Calculated properties

tetragonal pentatitanium trisilicide (space group I4/mcm, #140), Ge_Si (10-fold site), site fraction 1/12
functional: r²SCAN
length of lattice vector a: 6.548 Å
c-axis lattice parameter: 11.46 Å
⟨d⟩ from the doped site to its 10 NNs: 2.752 Å
ΔV_atom/V_atom: 0.326 %

rhombohedral ordered Sn₀.₂₅Ge₀.₇₅ (space group R3̄m, #166), Si_Sn, site fraction 1/8
functional: r²SCAN
length of lattice vector a: 4.154 Å
c-axis lattice parameter: 40.69 Å
⟨d⟩ from the doped site to its 4 NNs: 2.488 Å
ΔV_atom/V_atom: -1.949 %

Ta3FeIr4 (space group Cmmm)
functional: r²SCAN
length of lattice vector a: 7.441 Å
b-axis lattice constant: 7.986 Å
c-axis lattice parameter: 4.138 Å
mass density: 18.47 g/cm3
mean nearest-neighbour distance: 2.670 Å
average nearest-neighbor distance around Fe (CN = 12): 2.770 Å

orthorhombic BeZnSi₂P₄ (space group Ama2, #40)
functional: r²SCAN
length of lattice vector a: 7.394 Å
b-axis lattice constant: 7.394 Å
c-axis lattice parameter: 10.45 Å
mass density: 2.957 g/cm3
mean nearest-neighbour distance: 2.202 Å
average nearest-neighbor distance around Zn (CN = 4): 2.294 Å

trigonal PtNiCuAl₃ (space group P3m1, #156)
functional: r²SCAN
length of lattice vector a: 4.187 Å
c-axis lattice parameter: 5.155 Å

tetragonal ZrHg (space group P4/mmm, #123), Ti_Zr, site fraction 1/16
functional: r²SCAN
length of lattice vector a: 3.145 Å
c-axis lattice parameter: 4.260 Å
⟨d⟩ from the doped site to its 12 NNs: 3.069 Å
ΔV_atom/V_atom: -0.549 %

triclinic Zr₂WTiTe₈ (space group P1̄, #2)
functional: r²SCAN+rVV10
length of lattice vector a: 6.578 Å
b-axis lattice constant: 7.617 Å
c-axis lattice parameter: 7.756 Å

magnesium metasilicate post-perovskite (space group Cmcm, #63), Pt_Si, Pt doping level: 16.7%
functional: HSE06
length of lattice vector a: 2.741 Å
b-axis lattice constant: 9.158 Å
c-axis lattice parameter: 6.740 Å
⟨d⟩ from the doped site to its 6 NNs: 1.980 Å
ΔV_atom/V_atom: 4.709 %

tetragonal V₃B₂ (space group P4/mbm, #127), Co_V (12-fold site), site fraction 1/18
functional: r²SCAN
length of lattice vector a: 5.683 Å
c-axis lattice parameter: 3.002 Å
⟨d⟩ from the doped site to its 12 NNs: 2.480 Å
ΔV_atom/V_atom: -0.782 %

Hf2NiAl3 (space group P63/mmc), Mo substituting for Hf, 1 in 12
functional: r²SCAN
length of lattice vector a: 5.204 Å
c-axis lattice parameter: 8.111 Å
⟨d⟩ from the doped site to its 16 NNs: 3.009 Å
ΔV_atom/V_atom: -1.323 %

hexagonal CoCuIn₂ (space group P6/mmm, #191), Cd_In (next to 6 Cu), site fraction 1/18
functional: r²SCAN
length of lattice vector a: 5.248 Å
c-axis lattice parameter: 9.005 Å
⟨d⟩ from the doped site to its 6 NNs: 2.629 Å
ΔV_atom/V_atom: -0.210 %

chalcostibite copper antimony disulphide (space group Pnma, #62), Pd_Cu, site fraction 1/8
functional: r²SCAN
length of lattice vector a: 6.120 Å
b-axis lattice constant: 3.781 Å
c-axis lattice parameter: 14.63 Å
⟨d⟩ from the doped site to its 4 NNs: 2.391 Å
ΔV_atom/V_atom: 0.763 %

hexagonal Ba₂PtCuSb₂ (space group P6̄m2, #187), Sn_Sb (next to 3 Pt), site fraction 1/8
functional: r²SCAN
length of lattice vector a: 4.574 Å
c-axis lattice parameter: 9.823 Å
⟨d⟩ from the doped site to its 3 NNs: 2.620 Å
ΔV_atom/V_atom: 0.038 %

Al7P6As (space group Imm2), Mg substituting for Al (site 1 of 4), 1 in 14
functional: r²SCAN
length of lattice vector a: 3.893 Å
b-axis lattice constant: 27.48 Å
c-axis lattice parameter: 5.529 Å
⟨d⟩ from the doped site to its 4 NNs: 2.522 Å
ΔV_atom/V_atom: 1.210 %

monoclinic Ga₂AlB₃As₆ (space group Cm, #8)
functional: r²SCAN
length of lattice vector a: 16.09 Å
b-axis lattice constant: 3.672 Å
c-axis lattice parameter: 7.466 Å

rhombohedral Be₃Nb (space group R3̄m, #166)
functional: r²SCAN
length of lattice vector a: 4.561 Å
c-axis lattice parameter: 21.01 Å
observed: a = 4.561, c = 21.05 Å (hR12)

Ge2SnTe4 (space group P-1)
functional: PBEsol
length of lattice vector a: 4.022 Å
b-axis lattice constant: 7.068 Å
c-axis lattice parameter: 8.201 Å

tetragonal V₅RuGe₂ (space group P4̄m2, #115)
functional: r²SCAN
length of lattice vector a: 4.706 Å
c-axis lattice parameter: 4.758 Å

Sc2S (space group P63/mmc)
functional: r²SCAN
length of lattice vector a: 3.491 Å
c-axis lattice parameter: 11.93 Å
mass density: 3.217 g/cm3
mean nearest-neighbour distance: 2.626 Å
minimum nearest-neighbour distance: 2.626 Å

monoclinic NaLi₂LaBi₂ (space group C2/m, #12), Ca_Na, site fraction 1/4
functional: r²SCAN
length of lattice vector a: 8.341 Å
b-axis lattice constant: 4.817 Å
c-axis lattice parameter: 7.800 Å
⟨d⟩ from the doped site to its 14 NNs: 3.346 Å
ΔV_atom/V_atom: 0.379 %

tetragonal PbB₂Se₄ (space group I422, #97), Bi_Se, site fraction 1/16
functional: r²SCAN
length of lattice vector a: 7.591 Å
c-axis lattice parameter: 5.548 Å
⟨d⟩ from the doped site to its 2 NNs: 2.383 Å
ΔV_atom/V_atom: 2.170 %

monoclinic RbGaCr₂O₈ (space group C2/m, #12), Ca_Rb, site fraction 1/4
functional: r²SCAN
length of lattice vector a: 8.623 Å
b-axis lattice constant: 5.459 Å
c-axis lattice parameter: 7.574 Å
⟨d⟩ from the doped site to its 10 NNs: 2.875 Å
ΔV_atom/V_atom: -4.670 %

trigonal ordered TaWS₀.₅Se₃.₅ (space group P3m1, #156), Bi_Se (site 3 of 7), site fraction 1/21
functional: r²SCAN+D3(BJ)
length of lattice vector a: 3.359 Å
c-axis lattice parameter: 25.99 Å
⟨d⟩ from the doped site to its 3 NNs: 2.879 Å
ΔV_atom/V_atom: 0.999 %

orthorhombic TiNbW₄N₆ (space group Pmm2, #25)
functional: r²SCAN
length of lattice vector a: 2.879 Å
b-axis lattice constant: 8.530 Å
c-axis lattice parameter: 4.983 Å

tetragonal Ba₂AuIn₄Ge₃ (space group P4̄m2, #115)
functional: r²SCAN
length of lattice vector a: 4.971 Å
c-axis lattice parameter: 10.90 Å

CaPd7 (space group Fm-3m), Co substituting for Pd (next to 12 Pd), 1 in 28
functional: r²SCAN
length of lattice vector a: 7.953 Å
⟨d⟩ from the doped site to its 12 NNs: 2.780 Å
ΔV_atom/V_atom: -0.419 %

KLaO2 (space group P63/mmc), Sr substituting for K, 1 in 8
functional: r²SCAN
length of lattice vector a: 3.698 Å
c-axis lattice parameter: 12.41 Å
⟨d⟩ from the doped site to its 6 NNs: 2.676 Å
ΔV_atom/V_atom: -1.559 %

rhombohedral La₃Ir₂ (space group R3̄, #148), Ba_La (14-fold site), site fraction 1/18
functional: r²SCAN
length of lattice vector a: 8.930 Å
c-axis lattice parameter: 17.54 Å
⟨d⟩ from the doped site to its 14 NNs: 3.397 Å
ΔV_atom/V_atom: 0.543 %

tetragonal CuIn₄AlSe₈ (space group P4̄2m, #111), Sb_Se (next to 1 Cu and 2 In), site fraction 1/16
functional: r²SCAN
length of lattice vector a: 5.859 Å
c-axis lattice parameter: 11.40 Å
⟨d⟩ from the doped site to its 3 NNs: 2.705 Å
ΔV_atom/V_atom: 1.573 %

tetragonal MgPt₅Ga (space group P4/mmm, #123), As_Ga, site fraction 1/4
functional: r²SCAN
length of lattice vector a: 3.923 Å
c-axis lattice parameter: 7.223 Å
⟨d⟩ from the doped site to its 8 NNs: 2.538 Å
ΔV_atom/V_atom: -0.134 %

tetragonal BaLa₂PdO₅ (space group P4/mbm, #127), In_Pd, site fraction 1/4
functional: HSE06
length of lattice vector a: 6.879 Å
c-axis lattice parameter: 6.044 Å
⟨d⟩ from the doped site to its 4 NNs: 2.039 Å
ΔV_atom/V_atom: 2.284 %

hexagonal GaTe, Te-site Au, 1 in every 16 substituted
functional: r²SCAN+D3(BJ)
length of lattice vector a: 4.054 Å
c-axis lattice parameter: 16.83 Å
⟨d⟩ from the doped site to its 3 NNs: 2.523 Å
ΔV_atom/V_atom: -1.733 %